First-principles data

The (001) surface of Cu4MnSe4 in I-42m (16.7 Å film) was studied in PBEsol+DMFT, where its largest lasting moment of a d shell in the paramagnet equals 3.772 μB and its largest instantaneous moment of a d shell equals 3.913 μB.

Within r²SCAN, a (110)-oriented surface of TaRu₃Al₂ in P4/mmm (6.5 Å film) is found to have a surface energy of 2.66 J/m2.